Simulation summary

V_O defect in the vicinity of the polar-face 4H-SiC/nitrided SiO₂ interface, 2.3 Å into the amorphous SiO2 from interface 1, the Si face, (0001), of 4H-SiC against nitrided SiO2, total charge 0, reaction: among the atoms of Si-Si + HF, a step that breaks Si-Si and F-H and forms Si-H, Si-H and Si-F by HISS (remark: one path at one site in one model; not checked against measurements) -> initial-state energy relative to the isolated neutral site and gas-phase HF 0.21 eV, relative energy of the final state (zero: separated neutral site and HF gas molecule) 0.25 eV
(111)-oriented Si slab with each top Si atom singly terminated by H, recoil ejection of H from the surface, kick 25° from the outward normal at a random open azimuth to the H atom, which has 1 H-Si bond to the surface and is outermost, 1.15 nm² cell at 0 K, one trajectory after a recoil of 3.886 eV by r2SCAN molecular dynamics -> normal kinetic energy of the H atom at 2.46 fs 1.99 eV, normal kinetic energy of the H atom at 5.24 fs 0.85 eV, normal kinetic energy of the H atom at 10.72 fs 0.32 eV, normal kinetic energy of the H atom at 18.07 fs 0.18 eV, normal kinetic energy of the H atom at 27.63 fs 0.14 eV